Calculated properties

| Crystal | Space group | Method | Result |
|---|---|---|---|
| Sc5CS5 | C2/m | DFT-r2SCAN | theoretical bandgap 0.00 eV |
| Sc-Ru-Pt compound Sc3Ru2Pt | P4/mmm | DFT-r2SCAN | V/N 16.7 A^3/atom |
| Ca5Bi3O12 (calcium bismuth oxide) | P-62m | DFT-r2SCAN | absorptive part of the interband relative permittivity at 3 eV 2.4; absorptive part of the interband relative permittivity at 5 eV 0.66 |
| Sc2Ni6B (scandium nickel boride) | R-3m | DFT-r2SCAN | magnitude of e²qQ/h at the Ni site 6.40 MHz; maximum nickel nuclear quadrupole resonance (NQR) frequency 3.39 MHz; V_zz at the B nucleus -0.26 ×10²¹ V/m²; asymmetry parameter of the electric field gradient at B 0.00; magnitude of e²qQ/h at the B site 0.252 MHz; maximum boron nuclear quadrupole resonance (NQR) frequency 0.126 MHz |
| MnNi4Zn3 | R-3m | DFT-r2SCAN | avg. Bader charge (Mn) 0.64 e; avg. Bader charge (Ni) -0.31 e; avg. Bader charge (Zn) 0.21 e |
| C22H29BO4 | P1 | r²SCAN+rVV10 | E_form -0.27 eV atom⁻¹ |
| C16H11Cl4CsO6 | P-1 | r²SCAN+rVV10 | avg. Bader charge (Cs) 0.92 e; avg. Bader charge (H) 0.13 e; avg. Bader charge (C) 0.38 e; avg. Bader charge (O) -1.23 e; avg. Bader charge (Cl) -0.25 e |
| GeOSe | I212121 | DFT-HSE06 | theoretical minimum direct energy gap 3.17 eV; theoretical fundamental gap including spin–orbit effects 2.51 eV |
| Pt-Cu-Ga compound Pt12Cu3Ga | P4/mmm | DFT-r2SCAN | n(Pt 5d) per atom summed over filled states 9.0; occupied Pt 5d band center relative to the Fermi level -3.46 eV; n(Cu 3d) per atom summed over filled states 9.7; occupied Cu 3d band center relative to the Fermi level -2.34 eV; n(Ga 4s) per atom summed over filled states 1.2; occupied Ga 4s band center relative to the Fermi level -7.40 eV |
| Ti6NS2 | C2/m | DFT-r2SCAN | absorptive part of the interband relative permittivity at 0.5 eV 68; absorptive part of the interband relative permittivity at 0.75 eV 57; absorptive part of the interband relative permittivity at 1 eV 45; absorptive part of the interband relative permittivity at 1.25 eV 35; absorptive part of the interband relative permittivity at 1.5 eV 30; absorptive part of the interband relative permittivity at 2 eV 22 |
| Y-Ni-Pd compound Y4Ni3Pd | Pmm2 | DFT-r2SCAN | closest Ni–Ni contact distance 2.56 Å; shortest Ni–Pd distance 2.68 Å; shortest Y–Ni distance 2.79 Å; shortest Y–Pd distance 2.92 Å |
| Os2GdCeP2O2 | P4mm | DFT-r2SCAN | site-projected magnetic moment of Ce -0.66 Bohr magnetons; site-projected magnetic moment of Gd 6.85 Bohr magnetons |